Computed values

Formula & Symmetry & Case & Method & Remark & Result \\
\hline
IrCu$_{3}$ & P6$_{3}$/mmc & (10$\bar{1}$0) surface plane, 13.4 Å film & PBEsol & - & electronic DOS in a window of about ±0.2 eV centered on the Fermi energy 1.023 states/eV per atom \\
MgIr$_{2}$Sn$_{2}$ & - & film with its surfaces parallel to the (10$\bar{1}$0) planes, about 12 Å thick (on the ordered crystal's own axes) & optB86b-vdW & - & electronic DOS in a window of about ±0.2 eV centered on the Fermi energy 0.483 states/eV per atom \\
Mg2Au3Bi & P4/mmm & - & PBEsol & - & electronic DOS in a window of about ±0.2 eV centered on the Fermi energy 0.372 states/eV per atom \\
BaMoFeP$_{2}$ & I$\bar{4}$m2 & (100) surface plane, 7.7 Å film & r2SCAN & - & electronic DOS in a window of about ±0.2 eV centered on the Fermi energy 0.535 states/eV per atom; spin polarization near the Fermi level -29.10 %; maximum local spin moment 2.486 μ_B \\
Pd$_{8}$Si$_{2}$P & C2/m & (110) surface plane, 3.9 Å film & HSEsol & - & electronic DOS in a window of about ±0.2 eV centered on the Fermi energy 0.369 states/eV per atom \\
PtAgCu$_{5}$Al & R3m & - & PBEsol & - & electronic DOS in a window of about ±0.2 eV centered on the Fermi energy 0.354 states/eV per atom; single-crystal elastic constant C11 264.9 GPa; single-crystal elastic constant C12 128.2 GPa; single-crystal elastic constant C13 102.9 GPa; single-crystal elastic constant C33 278.8 GPa; single-crystal elastic constant C44 29.26 GPa \\
ErAuSn & P6$_{3}$mc & (10$\bar{1}$0) surface plane, 4.0 Å film & r2SCAN & doubtful: the average over energy may be far from the value at the Fermi level itself, and can even change the other way & electronic DOS in a window of about ±0.2 eV centered on the Fermi energy 1.485 states/eV per atom \\
tantalum ditelluride (TaTe$_{2}$) & P$\bar{6}$m2 & 2D form, 1 layer & LDA & - & electronic DOS in a window of about ±0.2 eV centered on the Fermi energy 0.949 states/eV per atom \\
CrCo$_{3}$ & I4/mmm & (100) surface plane, 3.5 Å film & HSE06 & - & electronic DOS in a window of about ±0.2 eV centered on the Fermi energy 0.362 states/eV per atom; spin polarization near the Fermi level -42.66 %; maximum local spin moment 3.748 μ_B \\
In$_{2}$PSb & P2$_{1}$/m & (010) surface plane, 11.0 Å film & LDA & - & electronic DOS in a window of about ±0.2 eV centered on the Fermi energy 0.428 states/eV per atom \\
SbVS$_{4}$ & P2/m & 2D form, 3 layers & r²SCAN+rVV10 & doubtful & electronic DOS in a window of about ±0.2 eV centered on the Fermi energy 0.335 states/eV per atom \\
Ba$_{2}$AuCu & Amm2 & (010) surface plane, 4.5 Å film & r2SCAN & doubtful & electronic DOS in a window of about ±0.2 eV centered on the Fermi energy 0.644 states/eV per atom \\
Hf4RuZn3 & P4/mmm & - & PBEsol & - & electronic DOS in a window of about ±0.2 eV centered on the Fermi energy 0.394 states/eV per atom; Hill-averaged shear modulus G$_{H}$ 59.36 GPa; Young's modulus (Voigt–Reuss–Hill average) 156.5 GPa; single-crystal elastic constant C11 203.1 GPa; single-crystal elastic constant C12 118.1 GPa; single-crystal elastic constant C13 120.9 GPa \\
BaZnAl$_{3}$ & I$\bar{4}$m2 & (100) surface plane, 11.2 Å film & HSE06 & - & electronic DOS in a window of about ±0.2 eV centered on the Fermi energy 0.428 states/eV per atom \\
PdAuAgIn & I-4m2 & (100) surface, 8.3 Å film & PBEsol & - & electronic DOS in a window of about ±0.2 eV centered on the Fermi energy 0.370 states/eV per atom \\
BaCaAg$_{2}$Zn$_{2}$ & P$\bar{3}$m1 & (11$\bar{2}$0) surface plane, 7.0 Å film & GAM & - & electronic DOS in a window of about ±0.2 eV centered on the Fermi energy 0.588 states/eV per atom \\